| Crystal | System | Theory | Remark | Result |
|---|---|---|---|---|
| Hf0.5Zr0.5O2 (Pbcn, SG 60) with tellurium at 3.12% of cation sites | fully relaxed, single Zr16Hf15TeO64 SQS | r2SCAN+rVV10 | - | effective coordination number around O 2.9; average bond length of O 2.090 Å |
| monoclinic (P21/c) ZrO2 with Al on 6.25% of the cation sites, Sc on 6.25% of the cation sites and compensating vacancies on 3.12% of the O sites | stress-free, one quasi-random Zr28Al2Sc2O62 cell | r2SCAN+rVV10 | - | effective coordination number around O 3.3; average bond length of O 2.115 Å |
| antipolar Pbca ZrO2 co-doped with 12.5% Gd and 6.25% Si on the cation sublattice and charge-compensated by 3.12% vacancies on the O sublattice | fully relaxed, single Zr26Gd4Si2O62 SQS | r2SCAN+rVV10 | - | effective coordination number around O 3.0; average bond length of O 2.091 Å |
| Hf0.5Zr0.5O2 (Pbcn, SG 60) with titanium at 9.38% of cation sites | fully relaxed, single Zr15Hf14Ti3O64 SQS | r2SCAN+rVV10 | - | effective coordination number around O 2.9; average bond length of O 2.072 Å |
| Mg-doped, O-deficient tetragonal Hf0.5Zr0.5O2 (P42/nmc) with Mg on 3.12% of cation sites and compensating vacancies on 1.56% of O sites | film constrained in plane to the (111) net of the polar phase, biaxially strained by +2%, own lowest-energy orientation, alloy modeled by one Zr16Hf15MgO63 SQS | r2SCAN+rVV10 | the tetragonal cell is distorted, and is tetragonal only on average | effective coordination number around O 3.3; average bond length of O 2.138 Å |
| Ce-substituted Pca2₁ Hf0.5Zr0.5O2, 6.25% of cation sites | film constrained in plane to the (111) net of the polar phase, biaxially strained by +1%, own lowest-energy orientation, alloy modeled by one Hf15Zr15Ce2O64 SQS | r2SCAN+rVV10 | - | effective coordination number around O 3.4; average bond length of O 2.152 Å |
| tetragonal (P42/nmc) HfO2 with Sc on 6.25% of the cation sites and Nb on 6.25% of the cation sites | stress-free, one quasi-random Hf28Sc2Nb2O64 cell | r2SCAN+rVV10 | - | effective coordination number around O 3.2; average bond length of O 2.118 Å |
| Al-doped polar orthorhombic (Pca2_1) Hf0.5Zr0.5O2 with Al on 6.25% of cation sites, compensating vacancies on 1.56% and uncompensated vacancies on 3.12% of the O sites | fully relaxed, single Hf15Zr15Al2O61 SQS | r2SCAN+rVV10 | - | effective coordination number around O 3.3; average bond length of O 2.113 Å |
| Pca2_1 ZrO2:(Al,Ge) with 6.25% Al and 3.12% Ge on the cation sublattice and 1.56% charge-compensating V_O on the O sublattice | fully relaxed, single Zr29Al2GeO63 SQS | r2SCAN+rVV10 | the polar phase is strongly distorted | effective coordination number around O 3.1; average bond length of O 2.103 Å |
| Hf0.5Zr0.5O2:Y (Pca2₁, 12.5% cation-site substitution, 3.12% of O sites vacant for charge balance) | (001) thin film under 0% biaxial strain, one quasirandom Hf14Zr14Y4O62 supercell | r2SCAN+rVV10 | - | effective coordination number around O 3.4; average bond length of O 2.144 Å |
| La,Nb-codoped polar orthorhombic ZrO2 (Pca2₁) with 6.25% La and 6.25% Nb on the cation sites | (001) thin film under -2% biaxial strain, one quasirandom Zr28La2Nb2O64 supercell | r2SCAN+rVV10 | - | effective coordination number around O 3.3; average bond length of O 2.129 Å |
| P42/nmc tetragonal HfO2 containing 6.25% lutetium and 6.25% tantalum on the metal sites | fully relaxed, single Hf28Lu2Ta2O64 SQS | r2SCAN+rVV10 | the tetragonal cell is distorted, and is tetragonal only on average | effective coordination number around O 3.2; average bond length of O 2.127 Å |
| Lu-doped, O-deficient tetragonal Hf0.5Zr0.5O2 (P42/nmc) with Lu on 18.8% of cation sites and compensating vacancies on 4.69% of O sites | fully relaxed, single Hf13Zr13Lu6O61 SQS | r2SCAN+rVV10 | nearer to cubic than to tetragonal | effective coordination number around O 3.6; average bond length of O 2.169 Å |
| Y-Ta co-doped m-HfO2 (P21/c), 3.12 cat% Y and 3.12 cat% Ta | fully relaxed, single Hf30YTaO64 SQS | r2SCAN+rVV10 | - | effective coordination number around O 3.4; average bond length of O 2.126 Å |
| Pca2_1 HfO2:(La,Sc) with 6.25% La and 6.25% Sc on the cation sublattice and 3.12% charge-compensating V_O on the O sublattice | fully relaxed, single Hf28La2Sc2O62 SQS | r2SCAN+rVV10 | - | effective coordination number around O 3.3; average bond length of O 2.132 Å |
| P42/nmc tetragonal ZrO2 containing 6.25% yttrium and 6.25% tantalum on the metal sites | film constrained in plane to the (001) net of the polar phase, biaxially strained by -2%, own lowest-energy orientation, alloy modeled by one Zr28Y2Ta2O64 SQS | r2SCAN+rVV10 | - | effective coordination number around O 3.2; average bond length of O 2.142 Å |
| Si-doped t-Hf0.5Zr0.5O2 (P42/nmc, 12.5% Si on cation sites) | fully relaxed, single Hf14Zr14Si4O64 SQS | r2SCAN+rVV10 | the tetragonal cell is distorted, and is tetragonal only on average | effective coordination number around O 2.7; average bond length of O 2.014 Å |
| antipolar orthorhombic (Pbca) Hf0.5Zr0.5O2 with Pb on 6.25% of the cation sites and compensating vacancies on 3.12% of the O sites | stress-free, one quasi-random Hf15Zr15Pb2O62 cell | r2SCAN+rVV10 | - | effective coordination number around O 3.3; average bond length of O 2.137 Å |
| W-substituted Hf0.5Zr0.5O2 in the antipolar orthorhombic Pbca structure with 6.25% dopant and 3.12% compensating vacancies, both on the cation sublattice | fully relaxed, single Zr15Hf14W2O64 SQS | r2SCAN+rVV10 | - | effective coordination number around O 3.3; average bond length of O 2.118 Å |
| polar o-Hf0.5Zr0.5O2 co-doped with cation-site La (12.5%) and anion-site F (6.25%) | fully relaxed, single Hf14Zr14La4O60F4 SQS | r2SCAN+rVV10 | - | effective coordination number around O 3.3; average bond length of O 2.149 Å; effective coordination number around F 2.6; average bond length of F 2.218 Å |
| rock salt Zn0.67Mg0.33O with Ti on 2.08% of the cation sites and compensating vacancies on 2.08% of the cation sites | stress-free, one quasi-random Zn30Mg16TiO48 cell | r2SCAN+rVV10 | - | effective coordination number around O 5.8; average bond length of O 2.110 Å |
| Hf0.5Zr0.5O2:Sr (Pca2₁, 3.12% cation-site substitution, 1.56% of O sites vacant for charge balance) | (001) thin film under +1% biaxial strain, one quasirandom Zr16Hf15SrO63 supercell | r2SCAN+rVV10 | - | effective coordination number around O 3.3; average bond length of O 2.144 Å |
| Ba-doped, O-deficient tetragonal Hf0.5Zr0.5O2 (P42/nmc) with Ba on 3.12% of cation sites and compensating vacancies on 1.56% of O sites | film constrained in plane to the (001) net of the polar phase, biaxially strained by -3%, own lowest-energy orientation, alloy modeled by one Zr16Hf15BaO63 SQS | r2SCAN+rVV10 | the tetragonal cell is distorted, and is tetragonal only on average | effective coordination number around O 3.3; average bond length of O 2.122 Å |
| Hf0.5Zr0.5O2:Sc (Pca2₁, 6.25% cation-site substitution, 1.56% of O sites vacant for charge balance) | film constrained in plane to the (001) net of the polar phase, biaxially strained by -3%, own lowest-energy orientation, alloy modeled by one Hf15Zr15Sc2O63 SQS | r2SCAN+rVV10 | - | effective coordination number around O 3.4; average bond length of O 2.124 Å |
| orthorhombic antipolar Hf0.5Zr0.5O2 (space group No. 61, Pbca) containing gadolinium on 6.25% of its cation sites and charge-balancing oxygen vacancies on 1.56% of its O sites | film constrained in plane to the (001) net of the polar phase, biaxially strained by +3%, own lowest-energy orientation, alloy modeled by one Hf15Zr15Gd2O63 SQS | r2SCAN+rVV10 | - | effective coordination number around O 3.4; average bond length of O 2.161 Å |
| Hf0.5Zr0.5O2 (Pbcn, SG 60) with germanium at 18.8% of cation sites | fully relaxed, single Hf13Zr13Ge6O64 SQS | r2SCAN+rVV10 | - | effective coordination number around O 2.8; average bond length of O 2.047 Å |
| Dy-doped, O-deficient tetragonal Hf0.5Zr0.5O2 (P42/nmc) with Dy on 18.8% of cation sites and compensating vacancies on 4.69% of O sites | fully relaxed, single Hf13Zr13Dy6O61 SQS | r2SCAN+rVV10 | the tetragonal cell is distorted, and is tetragonal only on average; nearer to cubic than to tetragonal | effective coordination number around O 3.5; average bond length of O 2.170 Å |
| Ca-doped monoclinic Hf0.5Zr0.5O2 (P21/c) with Ca on 9.38% of cation sites and charge-compensating vacancies on 4.69% of O sites | fully relaxed, single Zr15Hf14Ca3O61 SQS | r2SCAN+rVV10 | - | effective coordination number around O 3.3; average bond length of O 2.133 Å |
| Y-doped polar orthorhombic (Pca2_1) Hf0.5Zr0.5O2 with Y on 6.25% of cation sites, compensating vacancies on 1.56% and uncompensated vacancies on 3.12% of the O sites | fully relaxed, single Hf15Zr15Y2O61 SQS | r2SCAN+rVV10 | - | effective coordination number around O 3.4; average bond length of O 2.137 Å |
| monoclinic (P21/c) Hf0.5Zr0.5O2 with Lu on 6.25% of the cation sites and compensating vacancies on 1.56% of the O sites | clamped to the polar phase's (001) plane at -2% biaxial strain, in its own lowest orientation, one quasi-random Hf15Zr15Lu2O63 cell | r2SCAN+rVV10 | - | effective coordination number around O 3.4; average bond length of O 2.117 Å |
| polar orthorhombic (Pca21) Hf0.5Zr0.5O2 with Y on 6.25% of the cation sites and compensating vacancies on 1.56% of the O sites | (111) film at -1% biaxial strain, one quasi-random Hf15Zr15Y2O63 cell | r2SCAN+rVV10 | - | effective coordination number around O 3.4; average bond length of O 2.134 Å |
| P42/nmc tetragonal ZrO2 containing 6.25% gallium and 6.25% vanadium on the metal sites | fully relaxed, single Zr28Ga2V2O64 SQS | r2SCAN+rVV10 | the tetragonal cell is distorted, and is tetragonal only on average | effective coordination number around O 3.0; average bond length of O 2.076 Å |